Compound & Symmetry & System & Theory & Remark & Result \\
\hline
Ti2HfVSi8 & C222 & - & rev-vdW-DF2 & - & density of states within about 0.4 eV of the Fermi energy 0.310 states/eV per atom \\
PdAuAg6In4 & Cm, monoclinic & - & r2SCAN & - & density of states within about 0.4 eV of the Fermi energy 0.286 states/eV per atom \\
TiFeTe4 & P2/m & -1% biaxial strain in the (100) plane & rVV10 & - & density of states within about 0.4 eV of the Fermi energy 0.771 states/eV per atom; largest local magnetic moment (spin contribution) 1.586 μ_B; energy difference ΔE with respect to the unstrained lattice 1.231 meV/atom; average in-plane stress (tensile positive) -0.706 GPa \\
PtCrO2 & C2/m, monoclinic & uniaxial strain ε = +1.5% along [001] & PBE & - & density of states within about 0.4 eV of the Fermi energy 0.200 states/eV per atom; largest local magnetic moment (spin contribution) 2.664 μ_B; energy difference ΔE with respect to the unstrained lattice 2.683 meV/atom; axial stress under uniaxial loading (tensile positive) 5.443 GPa \\
ordered Zr0.5Ti0.5VO4 & Imm2, orthorhombic & - & PW91 & - & density of states within about 0.4 eV of the Fermi energy 0.350 states/eV per atom; DOS spin polarization near EF 79.02 %; largest local magnetic moment (spin contribution) 0.957 μ_B \\
La4Pt3O10 & I4/mmm, tetragonal & at the lattice parameters of La4Ni3O10 & r2SCAN & - & density of states within about 0.4 eV of the Fermi energy 0.157 states/eV per atom \\
TaWMo2Si8 & Pmmm, orthorhombic & under biaxial strain of +0.75% in the (100) plane & PBEsol & - & density of states within about 0.4 eV of the Fermi energy 0.218 states/eV per atom; energy difference ΔE with respect to the unstrained lattice 1.909 meV/atom; average in-plane stress (tensile positive) 3.158 GPa \\
LiFeSbO4 & Pnma, orthorhombic & - & rSCAN & not the ground state & density of states within about 0.4 eV of the Fermi energy 0.226 states/eV per atom; DOS spin polarization near EF -64.10 %; largest local magnetic moment (spin contribution) 3.867 μ_B \\
Mo3VS7Se & P3m1, trigonal & -1.5% biaxial strain parallel to (0001), zero out-of-plane strain & rev-vdW-DF2 & - & density of states within about 0.4 eV of the Fermi energy 0.202 states/eV per atom; DOS spin polarization near EF -10.03 %; largest local magnetic moment (spin contribution) 0.593 μ_B; energy difference ΔE with respect to the unstrained lattice 6.995 meV/atom; average in-plane stress (tensile positive) -4.100 GPa \\
VMoN2 & P3m1, trigonal & P3m1-type order, 12% pairs of dissimilar atoms & PBEsol & - & density of states within about 0.4 eV of the Fermi energy 0.399 states/eV per atom \\
HfTa4NbC6 & P3m1, trigonal & uniaxial strain ε = +2.4% along [11-20] & PBEsol & - & density of states within about 0.4 eV of the Fermi energy 0.306 states/eV per atom; energy difference ΔE with respect to the unstrained lattice 9.532 meV/atom; axial stress under uniaxial loading (tensile positive) 11.36 GPa \\
TiMo2SnS8 & C2/m & +2.25% uniaxial strain along [100], other dimensions held & PBEsol & - & density of states within about 0.4 eV of the Fermi energy 0.483 states/eV per atom; energy difference ΔE with respect to the unstrained lattice 2.610 meV/atom; axial stress under uniaxial loading (tensile positive) 1.873 GPa \\
NbW3S7Se & Cm, monoclinic & uniaxial strain ε = -1% along [100] & GFN1-xTB (tight binding) & - & density of states within about 0.4 eV of the Fermi energy 0.324 states/eV per atom; energy difference ΔE with respect to the unstrained lattice 0.387 meV/atom; axial stress under uniaxial loading (tensile positive) -0.714 GPa \\
Lu2Zn17 & R-3m, rhombohedral & under biaxial strain of +2.4% in the (0001) plane & PBEsol & - & density of states within about 0.4 eV of the Fermi energy 0.239 states/eV per atom; energy difference ΔE with respect to the unstrained lattice 10.73 meV/atom; average in-plane stress (tensile positive) 4.537 GPa \\
HfReS2Te2 & Imm2, orthorhombic & under biaxial strain of -2% in the (001) plane & PBE & - & density of states within about 0.4 eV of the Fermi energy 0.446 states/eV per atom; energy difference ΔE with respect to the unstrained lattice 5.492 meV/atom; average in-plane stress (tensile positive) -1.867 GPa \\
WMo2VTe8 & Pm, monoclinic & - & PBE & - & density of states within about 0.4 eV of the Fermi energy 0.359 states/eV per atom \\
La-123 (Ba2LaCu3O7) & - & +3% biaxial strain parallel to (001), zero out-of-plane strain & r2SCAN & doubtful & density of states within about 0.4 eV of the Fermi energy 0.347 states/eV per atom; energy difference ΔE with respect to the unstrained lattice 22.56 meV/atom \\
Pt2AlCu9 & P4/mmm, tetragonal & - & optB86b-vdW & - & density of states within about 0.4 eV of the Fermi energy 0.307 states/eV per atom \\
VW4Ge3Si7 & Cm, monoclinic & under biaxial strain of -1.2% in the (100) plane & PBEsol & - & density of states within about 0.4 eV of the Fermi energy 0.241 states/eV per atom; energy difference ΔE with respect to the unstrained lattice 6.687 meV/atom; average in-plane stress (tensile positive) -6.704 GPa \\
Li7Ge2 & Cmmm, orthorhombic & - & AM05 & - & density of states within about 0.4 eV of the Fermi energy 0.144 states/eV per atom \\
ordered Y5Ge1.5Si1.5 & P-62m, hexagonal & uniaxial strain ε = -0.75% along [0001] & PBEsol & doubtful: the average over energy may be far from the value at the Fermi level itself, and can even change the other way & density of states within about 0.4 eV of the Fermi energy 0.664 states/eV per atom \\
ZrPdNi2Si4 & Pm, monoclinic & under biaxial strain of +3% in the (001) plane & r2SCAN & - & density of states within about 0.4 eV of the Fermi energy 0.415 states/eV per atom; energy difference ΔE with respect to the unstrained lattice 11.24 meV/atom; average in-plane stress (tensile positive) 3.426 GPa \\
PdNi7Ge4Si4 & Pm, monoclinic & uniaxial strain ε = +0.8% along [001] & r2SCAN & - & density of states within about 0.4 eV of the Fermi energy 0.294 states/eV per atom; energy difference ΔE with respect to the unstrained lattice 0.244 meV/atom; axial stress under uniaxial loading (tensile positive) 0.940 GPa \\
Sn3C2Ge & P3m1 & -3.6% biaxial strain in the (0001) plane, other dimensions held & PBE & - & density of states within about 0.4 eV of the Fermi energy 0.249 states/eV per atom \\